First-principles data

r²SCAN predicts that monoclinic TiGaAcO₅ (C2/c, monoclinic) has an electron density of states mass of 1.7 m_e, an effective density of conduction states at 300 K of 5.6e+19 per cm³, a distance to the next conduction band of 0.11 eV, a hole mass of 3.0 m_e, a hole density of states mass of 6.1 m_e and an effective density of valence states at 300 K of 3.8e+20 per cm³.

r2SCAN+rVV10 predicts that orthorhombic Cu₂TlRbCl₄ (I222, orthorhombic) has an electron mass (along c) of 2.2 m_e, an electron mass (along a) of 3.0 m_e and an electron mass (along b) of 3.2 m_e.

r²SCAN gives trigonal PdAg₂Rb₃F₉ (P3̄m1, trigonal) a field gradient Vzz (Ag) of 0.06 ×10²¹ V/m² and a field gradient's asymmetry (Ag) of 0.00.

r²SCAN predicts that YCr4Fe8 (I4/mmm) has a states at the Fermi level of 0.74 per eV per atom.

r²SCAN predicts that tetragonal Bi₂Ti₄N (I4/mmm, tetragonal) has a log moment slope with log volume of 0.82 and a hydrostatic bulk modulus of 91.3 GPa.

r²SCAN predicts that hexagonal AlMn₆P₄ (P6̄m2, hexagonal) has a mean Bader basin volume (Mn) of 10.4 Å³, a mean Bader basin volume (Al) of 8.1 Å³ and a mean Bader basin volume (P) of 17.1 Å³.

r2SCAN+rVV10 predicts that tetragonal TaCu₂S₄ (P4̄2m, tetragonal) has a mean Bader charge (Cu) of 0.55 e, a mean Bader charge (Ta) of 1.97 e and a mean Bader charge (S) of -0.77 e.

r²SCAN predicts that tetragonal ZnPtMg₆ (I4/mmm, tetragonal) has an interband ε2 (3 eV) of 5.5 and an interband ε2 (5 eV) of 2.4.

r2SCAN+U+rVV10 predicts that TlBiCuCl6 (C2) has an electrons per atom (filled shells, Tl 6s) of 2.0, a band centre from the valence band top (filled shells, Tl 6s) of -2.80 eV, an electrons per atom (filled shells, Tl 6p) of 0.7, an electrons per atom (filled shells, Bi 6s) of 2.0, a band centre from the valence band top (filled shells, Bi 6s) of -9.03 eV and an electrons per atom (filled shells, Bi 6p) of 1.8.

r2SCAN shifted to the HSE06 gap gives rhombohedral VAgF₆ (R3̄m, rhombohedral) a refractive index at 589 nm (across c) of 2.03 and a refractive index at 589 nm (along c) of 2.05.

r²SCAN predicts that hexagonal PtNi₆Sb (P6̄m2, hexagonal) has a magnetisation of 0.38 T and a spin polarisation at Fermi level of -66 %.

r²SCAN gives rhombohedral ZrPu₃Li₄S₈ (R3̄m, rhombohedral) a plasma frequency of 0.97 eV, a rms Fermi velocity of 1.23 ×10⁵ m/s, a resistivity times mean free path of 83.5 ×10⁻¹⁶ Ω m², a lowest plasma frequency of 0.62 eV, a highest plasma frequency of 1.10 eV and a resistivity times mean free path along best axis of 63.4 ×10⁻¹⁶ Ω m².

r²SCAN gives HfNiAu (I4mm) a resistivity times mean free path along worst axis of 19.6 ×10⁻¹⁶ Ω m².

r2SCAN+U predicts that trigonal WKCsF₆ (P3̄1c, trigonal) has an electrons per atom (filled shells, F 2p) of 5.6 and a band centre from the valence band top (filled shells, F 2p) of -4.87 eV.

r²SCAN gives RhTi6S12 (C2/m) a resistivity times mean free path along worst axis of 66.5 ×10⁻¹⁶ Ω m².

r²SCAN predicts that tetragonal IrRhLaGe₂ (P4/nmm, tetragonal) has a bulk modulus of 151 GPa.

r2SCAN+rVV10 gives cubic cadmium polonide (F4̄3m, cubic) a bulk modulus of 37 GPa.

r²SCAN gives monoclinic Ir₂RuSr₆O₁₂ (C2/m, monoclinic) an electrons per atom (filled shells, Ru 4d) of 5.9, a band centre from the Fermi level (filled shells, Ru 4d) of -4.28 eV, an electrons per atom (filled shells, Ir 5d) of 6.7, a band centre from the Fermi level (filled shells, Ir 5d) of -3.88 eV, an electrons per atom (filled shells, O 2p) of 5.1 and a band centre from the Fermi level (filled shells, O 2p) of -3.89 eV.

r²SCAN gives tetragonal Al₃PdIr₂ (P4/mmm, tetragonal) an elastic constant (C11) of 409 GPa, an elastic constant (C12) of 105 GPa, an elastic constant (C13) of 168 GPa, an elastic constant (C33) of 263 GPa, an elastic constant (C44) of 118 GPa and an elastic constant (C66) of 113 GPa.

r²SCAN gives orthorhombic Al₃Pt₄Y₂ (Cmce, orthorhombic) a colour CIELAB (L*) of 77, a colour CIELAB (a*) of 0.00, a colour CIELAB (b*) of 7 and a colour CIELAB (C*) of 7.

HSE06 gives monoclinic CsGeICl₂ (Cm, monoclinic) a computed least direct gap of 1.41 eV, a computed band gap with spin-orbit coupling of 1.37 eV and a computed least direct gap with spin-orbit coupling of 1.37 eV.

HSE06 predicts that trigonal Pb₂Fr₂Ge₂O₇ (P3̄m1, trigonal) has a computed least direct gap of 4.52 eV, a computed band gap with spin-orbit coupling of 4.34 eV and a computed least direct gap with spin-orbit coupling of 4.45 eV.

r2SCAN+rVV10 predicts that trigonal BiPbKCl₆ (P3̄1c, trigonal) has a mean Bader basin volume (K) of 21.8 Å³, a mean Bader basin volume (Pb) of 24.5 Å³, a mean Bader basin volume (Bi) of 20.3 Å³ and a mean Bader basin volume (Cl) of 36.3 Å³.

r²SCAN gives monoclinic CuPt₃Ta (C2/c, monoclinic) a unscreened plasma energy of free electrons of 3.66 eV, a least unscreened plasma energy over polarisations of 2.80 eV, a sunlight absorbed by an opaque piece of 43 %, a daylight through a 10 nm film of 17 %, a width of hyperbolic range of 0.00 eV and a mean interband ε2 from 800 to 2500 nm of 38.

r²SCAN predicts that monoclinic Sc₆Sb₃TeSe₂ (C2/m, monoclinic) has a plasma frequency of 3.83 eV, a rms Fermi velocity of 5.24 ×10⁵ m/s, a resistivity times mean free path of 18.3 ×10⁻¹⁶ Ω m², a lowest plasma frequency of 3.69 eV, a highest plasma frequency of 4.04 eV and a resistivity times mean free path along best axis of 16.9 ×10⁻¹⁶ Ω m².

r²SCAN gives tetragonal Zn₂AgPd (P4/mmm, tetragonal) a mean Bader basin volume (Pd) of 17.1 Å³, a mean Bader basin volume (Ag) of 17.7 Å³ and a mean Bader basin volume (Zn) of 12.1 Å³.

HSE06 predicts that orthorhombic H₃OFeAs₂F₁₃ (Pnma, orthorhombic) has a computed least direct gap of 3.29 eV.

r²SCAN predicts that orthorhombic ordered CaMg₀.₅Zn₀.₅ (Cmcm, orthorhombic) has a shear modulus of 13.5 GPa, a Young's modulus of 35.4 GPa, a Poisson ratio of 0.31, a density of 2.52 g/cm³, a hydrostatic bulk modulus of 30.8 GPa and a universal anisotropy index of 1.2.

r²SCAN predicts that Li8TaNb7O24 (R3) has an elastic constant (C11) of 211 GPa, an elastic constant (C12) of 61.4 GPa, an elastic constant (C13) of 70.7 GPa, an elastic constant (C33) of 246 GPa, an elastic constant (C44) of 63.3 GPa and an elastic constant (C14) of -9.0 GPa.

r²SCAN predicts that GdNi2B2C (I4/mmm) has a site moments (Gd) of 6.93 μB, a site moments (Ni) of 0.12 μB and a site moments (C) of -0.03 μB.

r²SCAN predicts that AuCu3-type Ir₃U has a shear modulus of 134 GPa, a Young's modulus of 347 GPa, a Poisson ratio of 0.29, a density of 20.7 g/cm³, a hydrostatic bulk modulus of 274 GPa and a universal anisotropy index of 0.02.

r2SCAN+U gives rhombohedral bismuth nickel manganese oxide (R3, rhombohedral) a bulk modulus of 128 GPa.